LDA gives SnCdSSe (space group R3m) a calculated band gap of 0.52 eV.
PBE+D3(BJ) gives a neutral interstitial F atom in PI3 (space group R-3) (32-atom cell) a calculated widest gap near the Fermi level of 1.391 eV and a calculated gap between filled and empty levels of 0.329 eV.
LDA predicts that SnSi3C2Ge2 (space group Pm) has a density of states within about 0.4 eV of the Fermi level of 0.067 states/eV per atom.
PBE gives Cs4Sb3AsP2 (space group Cm) a mean distance from P to its nearest neighbour of 2.287 Å and a mean distance from As to its nearest neighbour of 2.284 Å.
LDA predicts that the (001) face of MgO (12.5 Å film) has an electron affinity of 1.71 eV. When MgO (Fm-3m) is measured, the electron affinity is 1 eV.
PBEsol predicts that the (001) surface of Pt2GeSi (space group P21/c) (3.7 Å film) has a density of states within about 0.2 eV of the Fermi level of 0.570 states/eV per atom.
PBE gives a neutral Li-site vacancy in LiAuS (space group Fddd) (24-atom cell, from the pure elements) a defect formation energy of 2.65 eV.
PBE gives Cs4SnPb3I12 (space group Pm) an energy of formation of -1.16 eV/atom.
r2SCAN+D3(BJ) predicts that GaAlNP (space group Pm) has a density of states within about 0.4 eV of the Fermi level of 0.048 states/eV per atom.
PBEsol+D3(BJ) gives NaAgAu2F8 (space group I422) a bulk modulus of 48 GPa.
PBEsol gives Pt substituting for Ru in TaWMoRu (space group F-43m) (1 in 8) a density of states within about 0.4 eV of the Fermi level of 0.785 states/eV per atom.
SevenNet-l3i5 (machine-learned potential) gives Bi substituting for Sn (next to 4 Ge) in Sn2GeSi (space group P3m1) (1 in 16) a substitution energy of 0.56 eV.